Computed values

Formula; Symmetry; Theory; Volume [Å³ per atom]
ordered GeSe0.2S0.8; No. 14; r2SCAN+rVV10; 21.6
Ba16WGe16Si15; R3; r2SCAN; 26.8